Q: What does r2SCAN+rVV10 give for a disordered solid solution of Sb0.25Bi0.75 (space group R-3m, #166)?
A: The mean nearest neighbour distances (Sb–Sb) is 2.91 Å, the mean nearest neighbour distances (Sb–Bi) is 2.99 Å and the mean nearest neighbour distances (Bi–Bi) is 3.07 Å.

Q: What does r²SCAN give for a disordered solid solution of CaZn2.5Pt2.5 (space group P6/mmm, #191)?
A: The mean nearest neighbour distances (Zn–Zn) is 2.67 Å, the mean nearest neighbour distances (Zn–Pt) is 2.60 Å and the mean nearest neighbour distances (Pt–Pt) is 2.75 Å.

Task: estimate the r²SCAN result for a random alloy of Sc0.108Y0.892N (space group Fm-3m).
Answer: mean nearest neighbour distances (Sc–N) 2.37 Å and mean nearest neighbour distances (Y–N) 2.44 Å

Q: What does r²SCAN give for a disordered solid solution of Sc0.5Ti0.5Pd2In (space group Fm-3m, #225)?
A: The mean nearest neighbour distances (Sc–Pd) is 2.84 Å and the mean nearest neighbour distances (Ti–Pd) is 2.76 Å.